First-principles data

Crystal, System, Theory, Spacing between the facing atomic planes of layers 1 and 2 (from the bottom) [Å], Spacing between the facing atomic planes of layers 2 and 3 (from the bottom) [Å], Spacing between the facing atomic planes of layers 3 and 4 (from the bottom) [Å], Spacing between the facing atomic planes of layers 4 and 5 (from the bottom) [Å], Spacing between the facing atomic planes of layers 5 and 6 (from the bottom) [Å]
a 6-layer stack of BN in Ab Bc Ca Bc Ca Ab stacking, "sites lettered from the bottom, anions in capitals", r²SCAN+rVV10, 3.277, 3.263, 3.258, 3.261, 3.277